DFT results

According to r2SCAN+rVV10, glassy Ga16.9Si10.2W6.8O66.1 (remark: a learned potential made the glass) has an average cation coordination number of 4.37, an average bond length of 1.797 Å and a formation energy E_f of -2.30 eV/atom.